With LDA, we obtain for α-SnO (P4/nmm) an average DOS within approximately ±0.2 eV of the Fermi level of 0.040 states/eV per atom.
Calculations on ZrTi2 (P-6m2) with r²SCAN yield an average DOS within approximately ±0.2 eV of the Fermi level of 1.036 states/eV per atom and a mean Fermi velocity ⟨v_F⟩ of 2.398 10⁵ m/s.
Calculations on a (0001)-oriented C40 niobium disilicide surface (slab thickness = 11.0 Å) with r²SCAN yield an average DOS within approximately ±0.2 eV of the Fermi level of 0.715 states/eV per atom.
With r2SCAN+rVV10, we obtain for a (10-10) slab of nickel arsenide (thickness ~9 Å, Bi replacing the outermost As atoms) an average DOS within approximately ±0.2 eV of the Fermi level of 0.684 states/eV per atom.
With LDA, we obtain for a (100)-oriented monoclinic Ni3Te2 surface (P21/m, no. 11) (slab thickness = 12.2 Å) an average DOS within approximately ±0.2 eV of the Fermi level of 1.006 states/eV per atom.
With GGA-PBEsol, we obtain for a (001)-oriented tetragonal zinc tin antimonide surface (P-4m2, no. 115) (slab thickness = 14.1 Å) (remark: doubtful) an average DOS within approximately ±0.2 eV of the Fermi level of 0.302 states/eV per atom.
Calculations on the (100) surface of Fe3NiP2 (Pmn21) (5.3 Å film) with r²SCAN yield an average DOS within approximately ±0.2 eV of the Fermi level of 0.629 states/eV per atom, a spin polarization P close to the Fermi level of -21.52 % and a maximum local spin moment of 2.745 μB.
With GGA-PBE, we obtain for a (010) slab of TaMo (thickness ≈ 9 Å, indexed as {110} in the underlying cubic cell, W substituted for the outermost Ta) an average DOS within approximately ±0.2 eV of the Fermi level of 0.756 states/eV per atom.
With GGA-PBEsol, we obtain for a (10-10)-oriented trigonal Au3In2Ga4 surface (P-3m1, no. 164) (slab thickness = 7.7 Å) an average DOS within approximately ±0.2 eV of the Fermi level of 0.445 states/eV per atom.
With r²SCAN, we obtain for a (11-20)-oriented TiP-type HfAs surface (slab thickness = 9.4 Å) an average DOS within approximately ±0.2 eV of the Fermi level of 0.501 states/eV per atom.
With WC, we obtain for a (111)-oriented gold surface (slab thickness = 16.5 Å) an average DOS within approximately ±0.2 eV of the Fermi level of 0.302 states/eV per atom.
Calculations on tetragonal Co2HfSi2 (I4/mmm, no. 139) with GGA-PBE yield an average DOS within approximately ±0.2 eV of the Fermi level of 0.492 states/eV per atom.